monoclinic V2Se3SH2 (Pm, monoclinic); HSE06+D3(BJ) (remark: doubtful: it includes the strain energy of another functional's geometry); energy of mixing from VSe2H and VS2H in the R3m structure: 0.346 meV/atom
V2SeS3H2 (Pm); HSE12 (remark: doubtful: it includes the strain energy of another functional's geometry); energy of mixing from VSe2H and VS2H in the R3m structure: -1.103 meV/atom